{"compound": "Ca2MgTe3", "space_group": "P-3m1", "method": "PET-OMAD-S (machine-learned potential)", "elastic stiffness constant C44 [GPa]": 31.86, "ν_VRH": 0.239, "longitudinal wave velocity of the polycrystalline aggregate [km s⁻¹]": 4.130, "transverse sound velocity v_t of the polycrystalline aggregate [km s⁻¹]": 2.418, "Debye characteristic temperature from elastic data [K]": 259.2}
{"compound": "Mg2Hg5S7", "space_group": "R3m, rhombohedral", "method": "PBEsol", "lowest Γ-point phonon frequency excluding acoustic modes (imaginary reported as negative) [cm^-1]": 15.90}